r2SCAN predicts that barium gold tin germanide (BaAu$_{2}$SnGe) (space group P4/nmm, tetragonal) has a mean Ba Bader volume of 26.2 Å³, a mean Au Bader volume of 26.5 Å³, a mean Sn Bader volume of 23.8 Å³ and a mean Ge Bader volume of 19.9 Å³. r²SCAN+U gives lead iron neptunium oxide (PbFeNpO$_{6}$) (space group P$\bar{3}$1c, trigonal) a mean Pb Bader volume of 21.9 Å³, a mean Fe Bader volume of 7.8 Å³, a mean Np Bader volume of 13.4 Å³ and a mean O Bader volume of 15.1 Å³. r2SCAN gives ZrNi2Pd (space group P4/mmm) a mean Zr Bader volume of 12.2 Å³, a mean Ni Bader volume of 13.2 Å³ and a mean Pd Bader volume of 17.1 Å³. r2SCAN predicts that Ruddlesden-Popper Sr$_{2}$HfO$_{4}$ has a mean Sr Bader volume of 17.5 Å³, a mean Hf Bader volume of 9.5 Å³ and a mean O Bader volume of 15.5 Å³. r2SCAN predicts that NaAc(SO4)2 (space group P-1) has a mean Na Bader volume of 9.2 Å³, a mean Ac Bader volume of 20.4 Å³, a mean S Bader volume of 3.4 Å³ and a mean O Bader volume of 15.4 Å³. r2SCAN gives SrPt2AlSi (space group P4/nmm) a mean Sr Bader volume of 17.0 Å³, a mean Pt Bader volume of 28.2 Å³, a mean Al Bader volume of 8.1 Å³ and a mean Si Bader volume of 13.3 Å³. r²SCAN+rVV10 gives BaUP$_{2}$S$_{8}$ (space group P4$_{2}$/mbc, tetragonal) a mean Ba Bader volume of 26.7 Å³, a mean U Bader volume of 19.2 Å³, a mean P Bader volume of 10.1 Å³ and a mean S Bader volume of 29.8 Å³. r2SCAN predicts that intermetallic La$_{3}$Rh$_{2}$Pd$_{2}$Sn$_{4}$ (space group Immm, orthorhombic) has a mean La Bader volume of 23.3 Å³, a mean Rh Bader volume of 21.2 Å³, a mean Pd Bader volume of 26.3 Å³ and a mean Sn Bader volume of 25.2 Å³. r2SCAN gives Ba$_{2}$RuO$_{5}$(OH) (space group Cm, monoclinic) a mean Ba Bader volume of 22.9 Å³, a mean Ru Bader volume of 8.9 Å³, a mean O Bader volume of 14.3 Å³ and a mean H Bader volume of 2.5 Å³. r²SCAN+rVV10 predicts that Pd(O2)Cl2 (space group P-1) has a mean Pd Bader volume of 18.1 Å³, a mean Cl Bader volume of 26.3 Å³ and a mean O Bader volume of 15.6 Å³. r2SCAN predicts that palladium tin arsenide (PdSn$_{5}$As$_{4}$) (space group I4/mmm, tetragonal) has a mean Pd Bader volume of 22.7 Å³, a mean Sn Bader volume of 21.5 Å³ and a mean As Bader volume of 25.0 Å³. r²SCAN+rVV10 gives FrAsCl$_{6}$ (space group C2/c, monoclinic) a mean Fr Bader volume of 40.1 Å³, a mean As Bader volume of 9.6 Å³ and a mean Cl Bader volume of 29.5 Å³.